Computed values

The (10-10) surface of BaCN2 (R3c) was studied in r2SCAN, where its γ_surf equals 0.27 J m-2.
Within r2SCAN+U, Ba15BiCu8W8O48 (Pm) is found to have a volume of 13.6 Å3/atom.
Within HSE06, Ba2NdAlO5 (P2_1) (remark: 4f levels left out) is found to have a computed Eg (direct) of 5.39 eV.
Within r2SCAN, Ba2HfSnO6 (Fm-3m) is found to have an energy gain on self-trapping of an excess electron of 0.61 eV and a depth of the electron polaron state below the conduction band minimum of 2.03 eV.
Within r2SCAN, Sc4SiN3 (P6_3/mmc) is found to have a volume of 13.2 Å3/atom.
Rb2CaO2 (Pbcn) was studied in HSE06, where its computed Eg (direct) equals 3.50 eV and its bandgap calculated with spin–orbit coupling (SOC) equals 3.50 eV.
CsHTe (Pnna) was studied in HSE06, where its heat of formation equals -0.64 eV per atom.
Within r2SCAN+rVV10, Ti2Cd2B3 (Cmcm) is found to have a volume of 12.5 Å3/atom.
Within r2SCAN, Zn2GaO2N (Cmc2_1) is found to have a volume of 11.7 Å3/atom.
The (112) surface of orthorhombic perovskite neodymium cobalt oxide (without spin polarization) was studied in r2SCAN, where its γ_surf equals 1.59 J m-2.
TiRh3Al2 (P4/nmm) was studied in r2SCAN, where its bulk modulus B0 equals 214 GPa.
Pb2Sc5Zr2N6 (P6_3/mmc) (compare: mixture) was studied in PBEsol, where its V0 (PBEsol) equals 14.00 Å3/atom and its PBEsol formation enthalpy ΔHf at 0 K equals -1.649 eV per atom.
CuMgScS3 (R3m) was studied in r2SCAN, where its volume equals 18.2 Å3/atom.
Within r2SCAN, La2Zr2O5Se2 (I4/mmm) is found to have a shear modulus of elasticity of 51 GPa and a modulus of elasticity in tension of 132 GPa.
Within band alignment (HSE06, as a correction to r2SCAN+rVV10), the (11-1) surface of ordered CuBSe0.5S1.5 (C2) is found to have a HSE06 barrier height min(Φe, Φh) from TiO2 (rutile) of -2.61 eV, a hole barrier height from rutile TiO2 (HSE06) of -2.61 eV and a HSE06 conduction band offset at the most stable surface relative to rutile TiO2 of 1.76 eV.
A neutral Si vacancy in MgVSiO4 (P4122) (Si-rich) was studied in r2SCAN+U, where its ΔEf equals 5.75 eV.